Simulation summary

Task: estimate the OFR2 result for CaLaAuGe (space group F-43m).
Answer: density of states within about 0.4 eV of the Fermi level 0.291 states/eV per atom

Q: What does HSEsol give for a substitutional Na impurity at the Sn site in cubic Nb₃Sn (12.5% Na-doped)?
A: The density of states within about 0.4 eV of the Fermi level is 0.870 states/eV per atom.

Q: What does GGA-PBEsol give for Sn substituting for Zr (next to 2 N and 2 O) in Zr8N3O2 (space group C2/m) (1 in 16)?
A: The density of states within about 0.4 eV of the Fermi level is 0.475 states/eV per atom.

Q: What does HSE12s give for a substitutional In impurity at the Ga site (2-fold site) in intermetallic SrNi₂Ga₉ (space group P6/mmm) (substitution level 1/18)?
A: The density of states within about 0.4 eV of the Fermi level is 0.283 states/eV per atom.

Q: What does DFT-LDA give for Si substituting for Al (site 1 of 3) in Ag5Al3 (space group R3m) (1 in 12) (remark: doubtful)?
A: The density of states within about 0.4 eV of the Fermi level is 0.272 states/eV per atom.

Task: estimate the GGA-PBEsol result for neutral antisite S on the C sublattice in Zr₄InC₂S (space group P6̄m2) (supercell of 32 atoms).
Answer: density of states within about 0.4 eV of the Fermi level 0.279 states/eV per atom

Task: estimate the DFT-LDA result for a substitutional Sn impurity at the Bi site (site 1 of 2) in Sc₄AsSbBi₂ (space group P2/m) (substitution level 1/8).
Answer: density of states within about 0.4 eV of the Fermi level 0.299 states/eV per atom

Task: estimate the r²SCAN result for neutral antisite Hf on the Ge sublattice in hafnium niobium germanide Hf₂NbGe (space group P4/mmm) (supercell of 32 atoms).
Answer: density of states within about 0.4 eV of the Fermi level 0.734 states/eV per atom

Q: What does r²SCAN+SOC give for a substitutional Se impurity at the P site in Sc₆P₂Te₃S (space group P1̄) (substitution level 1/6)?
A: The density of states within about 0.4 eV of the Fermi level is 0.461 states/eV per atom.

Task: estimate the GGA-PBEsol result for PtAg2Hg2Cu3 (space group Pmmm).
Answer: density of states within about 0.4 eV of the Fermi level 0.302 states/eV per atom and highest zone-centre vibration of the computed cell 187.4 cm⁻¹

Task: estimate the rev-vdW-DF2 result for a substitutional P impurity at the Se site (site 3 of 4) in tantalum molybdenum selenide TaMo₃Se₈ (space group Pmm2) (substitution level 1/16) (remark: doubtful: the cells may differ in a second way, such as a distortion that only some of them made, so their differences needn't come from the stated change).
Answer: density of states within about 0.4 eV of the Fermi level 0.414 states/eV per atom

Task: estimate the GGA-PBEsol result for a neutral vacancy on the Rh sublattice (site 1 of 2) in intermetallic Rh₄PdAl₅ (space group P4/mmm) (supercell of 40 atoms).
Answer: density of states within about 0.4 eV of the Fermi level 0.316 states/eV per atom

Q: What does DFT-LDA give for Ca₃PbCu₄As₄F₄ (space group I4mm)?
A: The density of states within about 0.4 eV of the Fermi level is 0.391 states/eV per atom.

Q: What does GGA-PBEsol give for intermetallic Ti₅Pt₃ (space group Cmmm)?
A: The density of states within about 0.4 eV of the Fermi level is 1.267 states/eV per atom.

Task: estimate the GGA-PBEsol result for a neutral vacancy on the Si sublattice (4-fold site) in calcium nickel silicide CaNiSi₃ (space group I4mm) (supercell of 25 atoms).
Answer: density of states within about 0.4 eV of the Fermi level 0.329 states/eV per atom

Task: estimate the r²SCAN+rVV10 result for a neutral P vacancy in Sc4PS4 (space group I4/m) (36-atom cell).
Answer: density of states within about 0.4 eV of the Fermi level 0.403 states/eV per atom

Q: What does HSE03 give for a substitutional S impurity at the Te site (site 4 of 5) in titanium telluride Ti₃Te₅ (space group P1̄) (substitution level 1/20)?
A: The density of states within about 0.4 eV of the Fermi level is 0.497 states/eV per atom.

Task: estimate the DFT-LDA result for a neutral vacancy on the Zr sublattice (8-fold site) in zirconium palladium antimonide Zr₃Pd₄Sb₄ (space group P1) (supercell of 33 atoms).
Answer: density of states within about 0.4 eV of the Fermi level 0.488 states/eV per atom

Task: estimate the HSE result for Au2CuPbTe4 (space group Fmm2).
Answer: density of states within about 0.4 eV of the Fermi level 0.394 states/eV per atom

Q: What does HSE12 give for a neutral O interstitial in Au5Ag (space group Amm2) (36-atom cell)?
A: The density of states within about 0.4 eV of the Fermi level is 0.235 states/eV per atom.

Task: estimate the vdW-DF3-opt1 result for a substitutional Sb impurity at the Nb site in rubidium niobium chloride Rb₂NbCl₆ (space group Fm3̄m) (substitution level 1/4) (remark: doubtful: the average over energy may be far from the value at the Fermi level itself, and can even change the other way).
Answer: density of states within about 0.4 eV of the Fermi level 0.597 states/eV per atom

Task: estimate the GGA-PBEsol result for intermetallic IrCuAl₂ (space group Cmme).
Answer: density of states within about 0.4 eV of the Fermi level 0.089 states/eV per atom

Q: What does HSEsol give for a substitutional Fe impurity at the Rh site in intermetallic RhCu₂ (space group P3̄m1) (substitution level 1/9)?
A: The density of states within about 0.4 eV of the Fermi level is 0.412 states/eV per atom and the largest spin moment on one atom is 3.425 μB.

Q: What does r²SCAN+D3(BJ)-ATM give for a substitutional Zn impurity at the Mg site (site 3 of 3) in intermetallic Mg₅In (space group C2/m) (substitution level 1/45) (remark: doubtful)?
A: The density of states within about 0.4 eV of the Fermi level is 0.354 states/eV per atom.

Q: What does r²SCAN+rVV10 give for a neutral vacancy on the Ag sublattice (site 3 of 4) in intermetallic Ag₇Al (space group P4/mmm) (supercell of 32 atoms) (remark: doubtful)?
A: The density of states within about 0.4 eV of the Fermi level is 0.296 states/eV per atom.

Q: What does HSE06+D3(BJ) give for TiMo₃S₅Se₃ (space group Cm)?
A: The density of states within about 0.4 eV of the Fermi level is 0.178 states/eV per atom.

Q: What does r²SCAN give for a neutral vacancy on the Rh sublattice in intermetallic Fe₂RhNi₉ (space group P4/mmm) (supercell of 48 atoms)?
A: The density of states within about 0.4 eV of the Fermi level is 0.783 states/eV per atom, the spin polarisation near the Fermi level is -63.09 %, the net spin moment of the cell is 53.86 μB and the largest spin moment on one atom is 3.156 μB.

Task: estimate the HSE result for Pd substituting for Au (5-fold site) in LaAu3In4 (space group P4/mmm) (1 in 12).
Answer: density of states within about 0.4 eV of the Fermi level 0.369 states/eV per atom

Task: estimate the r²SCAN+SOC result for a substitutional Mo impurity at the W site in intermetallic WAl₅ (space group C2/c) (substitution level 1/6).
Answer: density of states within about 0.4 eV of the Fermi level 0.252 states/eV per atom

Task: estimate the BEEF-vdW result for a substitutional Sb impurity at the Sn site in antiperovskite Yb₃SnO (space group Pm3̄m) (substitution level 1/8) (remark: doubtful).
Answer: density of states within about 0.4 eV of the Fermi level 0.079 states/eV per atom

Task: estimate the SOGGA result for the magnesium cadmium copper oxide MgCdCu₂O₄ (space group Cmmm).
Answer: density of states within about 0.4 eV of the Fermi level 0.390 states/eV per atom

Task: estimate the r²SCAN result for Pt substituting for Ni (next to 6 Au and 6 Ni) in Ni7Au2 (space group P-31m) (1 in 21).
Answer: density of states within about 0.4 eV of the Fermi level 1.099 states/eV per atom, spin polarisation near the Fermi level -69.87 % and largest spin moment on one atom 0.831 μB